DFT results

With rev-vdW-DF2, we obtain for cyclic C(CH₃)(SiCl₂)CHCHCHCH adsorbed on the Si-terminated HfSi(210) surface (lattice parameters b < c < a) a C-Si bond length within the adsorbate of 1.93 Å and a longest Si-Cl bond length within the adsorbate of 2.37 Å.